r2SCAN gives an O atom (bonded to 4 In; 3.71 Å from the defect) at an O vacancy holding two H (charge +2; as one H on metal and a hydroxyl; the missing O was bonded to 2 In and 2 Zn; nearest metals Zn at 2.2 Å, In at 2.2 Å, Zn at 2.3 Å, In at 2.6 Å and In at 2.9 Å) in amorphous InZnO_x (In/Zn = 2/1) (remark: such values missed their lab check; a learned potential made the glass; includes a lasting rearrangement of the glass) a quadrupole coupling C_Q of ¹⁷O of 2.22 MHz and a field-gradient asymmetry η of 0.86.

r2SCAN predicts that an O atom (bonded to 1 Ga and 2 Zn; to 1 In, 1 Ga and 2 Zn without the defect; 1.90 Å from the defect) at an O vacancy with one H 3.9 Å away (charge -1; as H on metal; the missing O was bonded to 2 Ga and 1 Zn; the metals nearest to the vacant site are Zn at 1.2 Å, Ga at 1.8 Å, Ga at 2.2 Å, Zn at 3.1 Å and Zn at 3.6 Å) in amorphous indium gallium zinc oxide with an atomic ratio of In:Ga:Zn = 1:3:2 (remark: such values missed their lab check; a learned potential made the glass; metals trap two of the electrons, and in HSE06 such forms are almost never as stable as charge +1; includes a lasting rearrangement of the glass) has a quadrupole coupling C_Q of ¹⁷O of 4.61 MHz and a field-gradient asymmetry η of 0.50.

LAK on r2SCAN geometries gives an O atom (bonded to 3 Ga; 3.74 Å from the defect) at interstitial H (charge -1; as H on metal; nearest metals Ga at 1.5 Å, Zn at 2.0 Å, Ga at 3.0 Å, Ga at 3.3 Å and Ga at 3.3 Å) in amorphous GaZnO_x (Ga/Zn = 5/1) (remark: such values missed their lab check; a learned potential made the glass; usually not the lowest form at this charge; includes a lasting rearrangement of the glass) a quadrupole coupling C_Q of ¹⁷O of 4.90 MHz.

HSE06 on r2SCAN geometries gives an O atom (bonded to 2 In and 2 Zn; 3.45 Å from the defect) at an O vacancy (charge +2; the missing O was bonded to 4 In; nearest metals In at 2.3 Å, In at 2.5 Å, In at 2.7 Å, In at 2.8 Å and Zn at 3.1 Å) in amorphous In-Zn oxide (In:Zn = 1:1) (remark: such values missed their lab check; a learned potential made the glass; includes a lasting rearrangement of the glass) a quadrupole coupling C_Q of ¹⁷O of 2.17 MHz.

HSE06 on r2SCAN geometries predicts that an O atom (bonded to 4 Zn; 2.94 Å from the defect) at an O vacancy (charge +2; the missing O was bonded to 1 Ga and 2 Zn; nearest metals Zn at 2.3 Å, Zn at 2.6 Å, Ga at 2.9 Å, Zn at 3.1 Å and Zn at 3.1 Å) in amorphous GaZnO_x (Ga/Zn = 1/2) (remark: such values missed their lab check; a learned potential made the glass) has a quadrupole coupling C_Q of ¹⁷O of 1.39 MHz.

LAK on r2SCAN geometries gives an O atom (neighbours Ga at 1.83 Å (which has 4 O), Ga at 1.87 Å (4 O), Ga at 1.91 Å (5 O); 3.2 Å from the defect) at an O vacancy (charge +2; the missing O was bonded to 3 Ga; nearest metals Ga at 1.8 Å, Ga at 2.1 Å, Ga at 2.4 Å, Ga at 2.8 Å and Ga at 3.3 Å) in Ga2O3 with an amorphous structure (remark: such values missed their lab check; a learned potential made the glass; the structure isn't a minimum in HSE06; includes a lasting rearrangement of the glass; the sign means little, as η is near 1) a quadrupole coupling C_Q of ¹⁷O of 3.74 MHz and a field-gradient asymmetry η of 0.93.

r2SCAN predicts that an O atom (bonded to 4 Zn; 2.73 Å from the defect) at interstitial H (charge -1; as H on metal; nearest metals Zn at 1.7 Å, Zn at 1.7 Å, Zn at 2.1 Å, Zn at 2.6 Å and In at 3.1 Å) in amorphous InZnO_x (In/Zn = 1/5) (remark: such values missed their lab check; a learned potential made the glass; usually not the lowest form at this charge; the sign means little, as η is near 1) has a quadrupole coupling C_Q of ¹⁷O of -1.02 MHz and a field-gradient asymmetry η of 0.95.

r2SCAN predicts that an O atom (bonded to 4 Zn; 3.16 Å from the defect) at an O vacancy holding two H (charge +2; as one H on metal and a hydroxyl; the missing O was bonded to 1 Ga and 3 Zn; nearest metals Ga at 1.8 Å, Zn at 1.9 Å, Zn at 2.5 Å, Ga at 3.2 Å and Zn at 3.2 Å) in amorphous GaZnO_x (Ga/Zn = 1/5) (remark: such values missed their lab check; a learned potential made the glass) has a quadrupole coupling C_Q of ¹⁷O of 1.94 MHz and a field-gradient asymmetry η of 0.73.

r2SCAN predicts that an O atom (bonded to 1 In, 2 Ga and 1 Zn; 3.90 Å from the defect) at interstitial H (charge -1; as H on metal; nearest metals Zn at 1.7 Å, Zn at 2.0 Å, In at 2.4 Å, In at 2.8 Å and Ga at 3.6 Å) in amorphous indium gallium zinc oxide with an atomic ratio of In:Ga:Zn = 2:3:1 (remark: such values missed their lab check; a learned potential made the glass; usually not the lowest form at this charge; includes a lasting rearrangement of the glass) has a quadrupole coupling C_Q of ¹⁷O of 1.46 MHz and a field-gradient asymmetry η of 0.65.

r2SCAN gives an O atom (bonded to 1 Ga and 2 Zn; 2.84 Å from the defect) at an O vacancy holding one H (charge +1; as H on metal; the missing O was bonded to 1 In, 1 Ga and 1 Zn; nearest metals Zn at 1.9 Å, In at 2.2 Å, In at 3.0 Å, Zn at 3.1 Å and Zn at 3.1 Å) in amorphous indium gallium zinc oxide with an atomic ratio of In:Ga:Zn = 2:1:3 (remark: such values missed their lab check; a learned potential made the glass; includes a lasting rearrangement of the glass) a quadrupole coupling C_Q of ¹⁷O of -3.60 MHz and a field-gradient asymmetry η of 0.63.

LAK on r2SCAN geometries predicts that an O atom (bonded to 1 In and 2 Ga; 3.97 Å from the defect) at an O vacancy (charge 0; the missing O was bonded to 1 In and 2 Ga; nearest metals In at 1.4 Å, Ga at 1.8 Å, Ga at 2.3 Å, In at 3.5 Å and In at 3.5 Å) in amorphous In-Ga-Zn oxide (In:Ga:Zn = 3:1:1) (remark: such values missed their lab check; a learned potential made the glass; it may ionize in a larger cell) has a quadrupole coupling C_Q of ¹⁷O of 3.90 MHz.

LAK on r2SCAN geometries gives an O atom (bonded to 3 In; 3.97 Å from the defect) at interstitial H (charge -1; as H on metal; nearest metals In at 1.9 Å, In at 2.2 Å, In at 2.7 Å, In at 2.8 Å and Ga at 2.9 Å) in amorphous indium gallium zinc oxide with an atomic ratio of In:Ga:Zn = 3:2:1 (remark: such values missed their lab check; a learned potential made the glass; usually not the lowest form at this charge) a quadrupole coupling C_Q of ¹⁷O of 4.12 MHz.

HSE06 on r2SCAN geometries predicts that an O atom (bonded to 2 Ga and 2 Zn; 3.45 Å from the defect) at an O vacancy (charge 0; the missing O was bonded to 1 In, 1 Ga and 1 Zn; nearest metals Ga at 1.7 Å, Zn at 1.8 Å, Zn at 2.6 Å, In at 2.9 Å and Ga at 3.7 Å) in amorphous indium gallium zinc oxide with an atomic ratio of In:Ga:Zn = 2:1:2 (remark: such values missed their lab check; a learned potential made the glass) has a quadrupole coupling C_Q of ¹⁷O of -2.65 MHz.

HSE06 on r2SCAN geometries gives an O atom (neighbours Zn at 1.94 Å (which has 4 O), Zn at 1.95 Å (5 O), Ga at 1.97 Å (5 O), In at 2.50 Å (4 O); 3.4 Å from the defect) at an O vacancy holding one H (charge -1; as H on metal; the missing O was bonded to 1 In, 1 Ga and 1 Zn; nearest metals Ga at 1.5 Å, In at 1.8 Å, Zn at 2.3 Å, In at 3.4 Å and Ga at 3.6 Å) in amorphous indium gallium zinc oxide with an atomic ratio of In:Ga:Zn = 1:4:1 (remark: such values missed their lab check; a learned potential made the glass; metals trap two of the electrons, and in HSE06 such forms are almost never as stable as charge +1) a quadrupole coupling C_Q of ¹⁷O of -3.18 MHz and a field-gradient asymmetry η of 0.66.

LAK on r2SCAN geometries gives an O atom (bonded to 3 In and 1 Ga; 2.60 Å from the defect) at interstitial H (charge +1; as a hydroxyl; nearest metals In at 2.6 Å, In at 2.6 Å, In at 2.8 Å, Ga at 2.8 Å and Ga at 3.0 Å) in amorphous InGaO_x (In/Ga = 2/1) (remark: such values missed their lab check; a learned potential made the glass) a quadrupole coupling C_Q of ¹⁷O of -2.05 MHz.

HSE06 on r2SCAN geometries predicts that an O atom (bonded to 1 Ga and 2 Zn; 3.59 Å from the defect) at an O vacancy holding one H (charge -1; as H on metal; the missing O was bonded to 1 Ga and 3 Zn; nearest metals Ga at 1.8 Å, Zn at 2.0 Å, Zn at 2.0 Å, Zn at 2.6 Å and In at 3.3 Å) in amorphous indium gallium zinc oxide with an atomic ratio of In:Ga:Zn = 1:3:6 (remark: such values missed their lab check; a learned potential made the glass; it may ionize in a larger cell; metals trap two of the electrons, and in HSE06 such forms are almost never as stable as charge +1) has a quadrupole coupling C_Q of ¹⁷O of 5.61 MHz.

r2SCAN predicts that an O atom (bonded to 2 Ga and 1 Zn; 2.89 Å from the defect) at an O vacancy (charge +2; the missing O was bonded to 2 Ga and 1 Zn; nearest metals Ga at 2.7 Å, Ga at 3.2 Å, Ga at 3.3 Å, Zn at 3.4 Å and Ga at 3.5 Å) in amorphous GaZnO_x (Ga/Zn = 1/1) (remark: such values missed their lab check; a learned potential made the glass; includes a lasting rearrangement of the glass) has a quadrupole coupling C_Q of ¹⁷O of 5.18 MHz and a field-gradient asymmetry η of 0.86.

r2SCAN gives an O atom (bonded to 3 In; 3.85 Å from the defect) at interstitial H (charge -1; as H on metal; nearest metals Ga at 1.7 Å, In at 1.8 Å, Ga at 2.7 Å, In at 3.1 Å and Ga at 3.3 Å) in amorphous InGaO_x (In/Ga = 1/1) (remark: such values missed their lab check; a learned potential made the glass; usually not the lowest form at this charge; includes a lasting rearrangement of the glass) a quadrupole coupling C_Q of ¹⁷O of 5.37 MHz and a field-gradient asymmetry η of 0.28.

r2SCAN gives an O atom (bonded to 1 In and 2 Zn; 2.82 Å from the defect) at an O vacancy with one H 3.1 Å away (charge -1; as H on metal; the missing O was bonded to 1 In, 1 Ga and 2 Zn; the metals nearest to the vacant site are In at 1.7 Å, In at 2.1 Å, Zn at 2.2 Å, Ga at 2.7 Å and Zn at 3.2 Å) in amorphous indium gallium zinc oxide with an atomic ratio of In:Ga:Zn = 1:1:2 (remark: such values missed their lab check; a learned potential made the glass; metals trap two of the electrons, and in HSE06 such forms are almost never as stable as charge +1; includes a lasting rearrangement of the glass) a quadrupole coupling C_Q of ¹⁷O of 4.12 MHz and a field-gradient asymmetry η of 0.55.

HSE06 on r2SCAN geometries gives an O atom (bonded to 3 Ga; 3.81 Å from the defect) at interstitial H (charge -1; as a hydroxyl; nearest metals Ga at 2.4 Å, Ga at 2.5 Å, Ga at 2.5 Å, Ga at 2.7 Å and Ga at 2.8 Å) in amorphous In-Ga oxide (In:Ga = 1:5) (remark: such values missed their lab check; a learned potential made the glass; metals trap two of the electrons, and in HSE06 such forms are almost never as stable as charge +1) a quadrupole coupling C_Q of ¹⁷O of 4.87 MHz.

HSE06 on r2SCAN geometries gives an O atom (bonded to 2 In and 2 Zn; 3.01 Å from the defect) at an O vacancy with one H 3.9 Å away (charge -1; as H on metal; the missing O was bonded to 2 In and 1 Ga; the metals nearest to the vacant site are In at 1.6 Å, In at 2.0 Å, In at 2.9 Å, In at 3.5 Å and Ga at 3.5 Å) in low-density amorphous structure of InGaZnO4 at 5.24 grams per cubic centimetre (remark: such values missed their lab check; a learned potential made the glass; metals trap two of the electrons, and in HSE06 such forms are almost never as stable as charge +1) a quadrupole coupling C_Q of ¹⁷O of 3.89 MHz.

HSE06 on r2SCAN geometries predicts that an O atom (bonded to 1 In and 3 Ga; 2.52 Å from the defect) at an O vacancy holding one H (charge +1; as H on metal; the missing O was bonded to 1 In and 2 Ga; nearest metals Ga at 1.9 Å, In at 2.3 Å, Ga at 2.5 Å, Ga at 2.8 Å and Ga at 3.5 Å) in amorphous In-Ga oxide (In:Ga = 1:2) (remark: such values missed their lab check; a learned potential made the glass) has a quadrupole coupling C_Q of ¹⁷O of 1.87 MHz.

LAK on r2SCAN geometries predicts that an O atom (bonded to 3 In at 2.00 to 2.12 Å) in amorphous indium gallium zinc oxide with an atomic ratio of In:Ga:Zn = 10:1:1 (quenched, defect-free, sample ID 7) (remark: such values missed their lab check; a learned potential made the glass) has a quadrupole coupling C_Q of ¹⁷O of 4.41 MHz.

r2SCAN with semicore states predicts that an O atom (bonded to 3 Ga at 1.85 to 1.93 Å) in amorphous In-Ga-Zn oxide (In:Ga:Zn = 1:2:1) (defect-free, quenched sample 5) (remark: such values missed their lab check; a learned potential made the glass) has a quadrupole coupling C_Q of ¹⁷O of 4.50 MHz.